DFT results

Formula	Symmetry	Case	Theory	Remark	Principal ⁴⁵Sc hyperfine value (smallest in size) [MHz]	Principal ⁴⁵Sc hyperfine value (middle in size) [MHz]	Principal ⁴⁵Sc hyperfine value (largest in size) [MHz]	Core-polarization part of the isotropic ⁴⁵Sc hyperfine coupling [MHz]
wurtzite aluminum nitride	P63mc, no. 186	Ge_Al-Sc_Al, charge 0, spin 1/2, about C1 symmetry, nucleus: Sc with 4 N at 2.05 to 2.10 Å, part of the defect, 2.86 Å from the atom with the most spin	HSE06	transition-metal guests' couplings missed their lab check; this charge is never the stable one	0.09	5.93	69.1	-23.6